DFT results

With rigid-ion Morse (force field), we obtain for Ca4 O5 Zn1 (I4) an elastic stiffness coefficient c44 of 50.54 GPa, a Poisson's ratio (Voigt–Reuss–Hill average) of 0.261, an isotropic aggregate VP of 7.268 km s⁻¹, a polycrystalline shear wave velocity of 4.131 km s⁻¹ and a ΘD (elastic) of 583.8 K.
Calculations on In2 Rh1 (P6̄2m) with PET-OMAD-S (machine-learned potential) yield an elastic stiffness coefficient c44 of 43.27 GPa, a Poisson's ratio (Voigt–Reuss–Hill average) of 0.379, an isotropic aggregate VP of 3.846 km s⁻¹, a polycrystalline shear wave velocity of 1.699 km s⁻¹ and a ΘD (elastic) of 215.3 K.